- pre-reactive complex for the silylation reaction CuCl + Si2H6 → Cu(SiH3) + SiH3Cl in the gas phase, singlet state: ωB97X-D3(BJ) d(Si–Cl) for the bond formed by the reaction 3.81 Å, silicon-chlorine bond order from Mayer analysis for the bond that the reaction forms 0.00
- zinc-blende InAs (F-43m), Cl on As's site, charge +2, no free-carrier scattering, 1e20 defects/cm³, 300 K, relaxation-time approximation: r2SCAN + T-matrix and Boltzmann transport (remark: this method missed its lab check on dopants that give free carriers; the defect's scattering is probably a little low; the host's gap nearly or wholly closes in this functional) phonon frequency at 50% cumulative lattice thermal conductivity 0.81 THz, phonon mean free path (MFP) at which cumulative κ reaches 50% of the total 340 nm
- zinc-blende Ge0.5Si0.5, substitutional Ca on the Si site, ordered supercell, defect charge -2, Ca displaced from the lattice site after relaxation, defect density 1e20 cm^-3, excluding scattering by free carriers: HSE06 (partly with r2SCAN force constants) + T-matrix and Boltzmann transport (remark: the same calculation in r2SCAN missed its lab check on dopants that give free carriers; from a small supercell, whose images affect the defect strongly; the real, disordered material conducts heat much less well) lattice thermal conductivity (LTC) at T = 200 K 47.4 W/m-K, lattice thermal conductivity (LTC) at T = 400 K 28.6 W/m-K, lattice thermal conductivity (LTC) at T = 600 K 22.2 W/m-K
- non-crystalline InGaZnO4 formed by cooling at 270 kelvin per picosecond, O atom (neighbours Zn at 2.00 Å (which has 4 O), In at 2.04 Å (5 O), Ga at 2.04 Å (5 O), In at 2.33 Å (5 O); 2.92 Å from the defect) at an O vacancy (charge 0; the missing O was bonded to 2 In and 2 Zn; nearest metals Zn at 1.7 Å, In at 1.9 Å, In at 2.1 Å, Zn at 2.6 Å and Zn at 3.2 Å): LAK with a full core hole on r2SCAN geometries (remark: such values missed their lab check; a learned potential made the glass) chemical shift of the O K absorption edge onset vs. the same atom with the defect absent -0.88 eV, O K-edge XANES centroid shift (same atom, with defect minus without) 0.03 eV
- zb-ZnO:Mg with Mg on 41.7% of cation sites, unstressed, disorder represented by a single Zn28Mg20O48 quasirandom cell: r2SCAN+rVV10 effective coordination number of Zn 4.0, mean bond distance of Zn to its bonded neighbours 1.972 Å, effective coordination number of Mg 4.0, mean bond distance of Mg to its bonded neighbours 1.960 Å, effective coordination number of O 4.0, mean bond distance of O to its bonded neighbours 1.967 Å
- wurtzite Al0.67Sc0.33N alloyed with Ca and Hf at 2.08% and 2.08% of the cation sites, respectively, stress-free, Al30Sc16HfCaN48 SQS supercell, one configuration, monodomain: r2SCAN+rVV10 (remark: this method missed its lab check) piezo coefficient d33 25.3 pm/V, piezo coefficient d31 -9.1 pm/V, piezo coefficient d15 -2.4 pm/V, piezoelectric strain coefficient d33,f of a laterally clamped film, along c 13.03 pm/V
- bare (110) face of RuAl, surface Al atom (bonded to 6 Ru and 3 Al, and to Cl of the adsorbate; level with the adsorbate-free surface's top heavy atom; one of 3 alike) beside reacted SiMeCl3 (split into CH3Si (on Al and Ru) and 3 × Cl (on Al and Ru)), surface coverage 1.00 nm⁻²: RPBE ΔSCF on r2SCAN+rVV10 geometries (remark: its lab check passed, but had no case like this; its calibration, in a metal, may not carry over; other products may be lower) Al 2p3/2 binding energy (referenced to the Fermi level, calibrated to one measured line) 72.31 eV
- In-doped wurtzite GaN with In on 33.3% of cation sites, film orientation (0001), -3% biaxial strain, Ga32In16N48 simulation cell, one quasi-random structure: r2SCAN+rVV10 crystal density 6.805 g/cm³, ω_eff,⊥ of the polar phonons (⊥ c) 550 cm^-1, effective polar-mode frequency along the c-axis 530 cm^-1
- isolated neutral Mg–Pt atom pair, lowest state found, E(AB) − E(A) − E(B): scalar-relativistic CCSD(T) (remark: not checked against measurements; lacks spin-orbit coupling, which matters here) interatomic potential at 0.9 Å 175.2 eV, interatomic potential at 1 Å 111.6 eV, interatomic potential at 1.1 Å 71.19 eV, interatomic potential at 1.2 Å 45.18 eV, interatomic potential at 1.3 Å 28.53 eV, interatomic potential at 1.5 Å 10.54 eV
- the aqueous conversion of [Ce(C3H3O4)(OH)(H2O)6]²⁺ (square antiprismatic, singlet, ligand bound by 1 carboxyl O, protonated at carboxyl O) to [Ce(C3H3O4)(OH)(H2O)5]²⁺ (pentagonal bipyramidal, singlet, ligand bound by 1 carboxyl O, protonated at carboxyl O), balanced by liquid water; ligand, in any protonation state: malonate: r2SCAN-D4/SMD//B3LYP-D4 with no outer waters (remark: not checked against measurements) standard Gibbs free energy change at 25 °C 15.8 kJ mol⁻¹
- Pt(111)/wz-Al0.67Sc0.33N(0001)/Pt(111) heterostructure under short-circuit conditions, 8 cation planes thick, ordered alloy with zigzag chains of the rarer cation, fcc Pt strained to fit the film, abrupt single-domain model, with 1/3 N removed and 1/3 O added for each outermost cation at its top interface, polarized away from the top interface, at the interface that the polarization points away from: r2SCAN+rVV10 (remark: not checked against measurements) areal density of N(film)–Pt(electrode) contacts 7.2 per nm², min. contact length (film N to electrode Pt) 2.11 Å, average N(film)–Pt(electrode) contact distance 2.11 Å, areal density of Sc(film)–Pt(electrode) contacts 14.5 per nm², min. contact length (film Sc to electrode Pt) 2.67 Å, average Sc(film)–Pt(electrode) contact distance 3.31 Å
- acetylacetone (enol) adsorbed on a free monolayer of h-BN, molecular adsorption, coverage 0.74 nm⁻²: r2SCAN+rVV10 d_min(O_ads···B_surf), nonbonded 3.04 Å
- gas-phase dissociation SbH2(OEt)⁺ → SbH(OEt) + H⁺: ωB97M-V//ωB97X-D3(BJ) (remark: not checked against measurements) 0 K dissociation energy 7.29 eV
- antiparallel HfSe2 homobilayer with the stacking sequence AbC CbA, stacking written from the bottom layer up, anion sites capitalized: LDA (remark: not checked against measurements) stacking energy with respect to AbC AcB 58.45 meV per unit cell, interlayer distance between facing atomic planes 3.501 Å
- amorphous mixed oxide of indium, gallium and zinc in the atomic proportions 4:2:3, In atom (bonded to 5 O; 3.51 Å from the defect) at an O vacancy holding one H (charge +1; as H on metal; the missing O was bonded to 2 In and 1 Zn; nearest metals In at 2.0 Å, Zn at 2.1 Å, In at 2.1 Å, Ga at 3.5 Å and In at 3.5 Å): LAK on r2SCAN geometries (remark: such values missed their lab check, which had only other elements; a learned potential made the glass) QCC C_Q for In-115 275 MHz
- pristine α-Al2O3(0001), reaction Al* + CH3SH(g) → Al(SCH3)* + H* (on O) at a top Al atom (originally bonded to 3 O), surface unit cell of 1.37 nm²: r2SCAN+rVV10 (remark: not checked against measurements) reaction energy of ligand uptake -1.55 eV